First-principles data

compound & system & functional & remark & s-projected atomic spin population (PAW sphere) [electrons] & p-projected spin density integrated over the atomic PAW sphere [electrons] & d-orbital spin population in the atom's PAW sphere [electrons] \\
\hline
amorphous Ga-Zn mixed oxide with a molar Ga-to-Zn ratio of 1:1 & Zn atom (neighbours O at 1.98, 2.00, 2.04 and 2.05 Å; H at 2.03 Å; nearest metal Ga at 2.82 Å; 1.9 Å from the defect) at an O vacancy holding one H (charge 0; as H on metal; the missing O was bonded to 2 Ga and 1 Zn; nearest metals Zn at 1.9 Å, Ga at 1.9 Å, Ga at 2.3 Å, Zn at 3.3 Å and Ga at 3.3 Å) & LAK on r2SCAN geometries & a learned potential made the glass; this form is never the stable one in HSE06 & 0.002 & 0.003 & 0.004 \\